r2SCAN run on Al1 Ba2 (010) surface (space group #12), t_film = 9.1 Å finished: nearest-neighbor distance averaged over all atoms = 3.205 angstrom, vertical distance between the film's topmost and bottommost nuclei = 6.054 angstrom, shortest interatomic distance = 2.668 angstrom
r2SCAN run on Mg4RhAu2Ag (space group R-3m), (11-20) surface, 11.3 Å film finished: nearest-neighbor distance averaged over all atoms = 2.712 angstrom, vertical distance between the film's topmost and bottommost nuclei = 9.422 angstrom, shortest interatomic distance = 2.616 angstrom